DFT results

* hydroxylated α-Al2O3(0001), with 15.3 bridging OH per nm², surface Al atom (bonded to 5 O; 1.4 Å below the adsorbate-free surface's top heavy atom) beside the adsorbed product of the step O-H* + WCl5 → O-WCl4* + HCl, coverage 0.73 per nm²: HSE06 ΔSCF on r²SCAN+rVV10 geometries (remark: its lab check passed, but had no case like this; its calibration, in a metal, may not carry over; the product may have lower forms) core-level Al 2p3/2 binding energy (from the vacuum level of the adsorbate-free surface, calibrated to one measured line) 77.95 eV
* F-terminated Si(100)-(2×1) (one F per dimer atom), Al atom (bonded to 3 C, and to F of the surface) of intact adsorbed AlMe3, surface concentration Γ = 0.85 nm⁻²: r²SCAN ΔSCF on r²SCAN+rVV10 geometries (remark: its lab check passed, but had no case like this; its calibration, in a metal, may not carry over; at best metastable, as a reacted form is lower) core-level Al 2p3/2 binding energy (from the vacuum level of the adsorbate-free surface, calibrated to one measured line) 78.10 eV
* hydroxylated hexagonal La₂O₃(0001) (10.0 OH/nm²), Al atom (in AlCl; bonded to Cl, and to 3 O of the surface) of the adsorbed product of the step O-H* + O-AlMeCl* → (O)2AlCl* + CH4 (earlier: AlMe2Cl monomer binds at O-H and loses Me as CH4), surface concentration Γ = 0.83 nm⁻²: PBEsol ΔSCF on r²SCAN+rVV10 geometries (remark: its lab check passed, but had no case like this; one of several forms of this termination; the surface is metastable, as it has a lower form; its calibration, in a metal, may not carry over; the product may have lower forms; a little less sure, as it converged slowly) core-level Al 2p3/2 binding energy (from the vacuum level of the adsorbate-free surface, calibrated to one measured line) 76.54 eV
* clean Al(111) surface, surface Al atom (bonded to 7 Al, and to C of the adsorbate; 0.3 Å above the adsorbate-free surface's top heavy atom) beside the adsorbed product of the step RuCp2 → Ru(C5H5)* + C5H5*, surface concentration Γ = 0.91 nm⁻²: RPBE ΔSCF on r²SCAN+rVV10 geometries (remark: its lab check passed, but had no case like this; the product may have lower forms) core-level Al 2p3/2 binding energy (from the Fermi level, calibrated to one measured line) 73.01 eV, core-level Al 2p3/2 binding-energy shift (relative to the substrate's own line) 0.37 eV
* amorphous InGaZnO4 with 6.9 OH per nm², Al atom (in C2H6AlO; bonded to O and C, and to 2 O of the surface) of the adsorbed product of the step O-AlEt2* + H2O → O-AlEt(OH)* + C2H6 (earlier: AlEt3 monomer binds at O-H and loses Et as C2H6), coverage 0.86 per nm²: PBEsol ΔSCF on r²SCAN+rVV10 geometries (remark: its lab check passed, but had no case like this; one small patch, and a learned potential made the glass; the surface is metastable, as it has a lower form; its calibration, in a metal, may not carry over; the product may have lower forms) core-level Al 2p3/2 binding energy (from the vacuum level of the adsorbate-free surface, calibrated to one measured line) 77.68 eV
* (0001)-oriented AlN with three-quarters of a monolayer of fluorine atoms, referenced to the topmost aluminum layer, surface Al atom (bonded to 3 N, and to C of the adsorbate; 1.7 Å below the adsorbate-free surface's top heavy atom; one of 2 alike) beside intact adsorbed AlMe3, surface concentration Γ = 1.00 nm⁻²: r²SCAN ΔSCF on r²SCAN+rVV10 geometries (remark: its lab check passed, but had no case like this; the slab has an unscreened polarization field; the slab's own field lowers the top's lines by roughly 0.55 eV against the substrate's; its calibration, in a metal, may not carry over; a bond of the surface opens) core-level Al 2p3/2 binding energy (from the vacuum level of the adsorbate-free surface, calibrated to one measured line) 79.90 eV
* amorphous Ta2O5 with 4.7 OH per nm², Al atom (in CH3AlCl; bonded to C and Cl, and to 3 O of the surface) of the adsorbed product of the step O-H* + AlMe2Cl → O-AlMeCl* + CH4, coverage 0.79 per nm²: r²SCAN ΔSCF on r²SCAN+rVV10 geometries (remark: its lab check passed, but had no case like this; one small patch, and a learned potential made the glass; the surface is metastable, as it has a lower form; its calibration, in a metal, may not carry over; the product may have lower forms) core-level Al 2p3/2 binding energy (from the vacuum level of the adsorbate-free surface, calibrated to one measured line) 78.50 eV